MoP2 [C2/m], (100) surface, 3.7 Å film
functional: DFT (LDA)
remark: doubtful: it includes the strain energy of another functional's geometry
surface energy: 1.77 J/m2